| Crystal | Symmetry | Theory | Remark | Energy of mixing from ScTaGa and HfTaGa in the P4/nmm structure [meV/atom] |
|---|---|---|---|---|
| HfSc3Ta4Ga4 | I4mm | PBEsol | doubtful | 12.53 |